First-principles data

[HSE06-D3(BJ)//r²SCAN+rVV10 with a ωB97M-V cluster correction] OH/H-terminated Si(100)-(2×1), one of each per dimer, with all OH groups on the same side of the dimer row, reaction O-H* + Hf(NEtMe)4 → O-Hf(NEtMe)3* + HNEtMe (first ligand exchange), cell cross-section 1.18 nm² parallel to the surface (remark: not checked against measurements; crowded by its periodic images): adsorption energy before reaction, E(adsorbed) − E(separated) = -1.45 eV
[HSE06-D3(BJ)//r²SCAN+rVV10] low-cristobalite SiO2(101) with 4.9 single silanol groups per square nanometre, reaction O-Hf(NEtMe)3* + NH3 → O-Hf(NH2)(NEtMe)2* + HNEtMe (co-reactant's ligand exchange; following O-H* + Hf(NEtMe)4 → O-Hf(NEtMe)3* + HNEtMe; the grafted Hf is bonded to one O and one OH of the surface), cell cross-section 1.63 nm² parallel to the surface (remark: not checked against measurements): adsorption energy before reaction, E(adsorbed) − E(separated) = -0.76 eV, reaction energy at the most stable site found, from separated reactants to separated products = -0.09 eV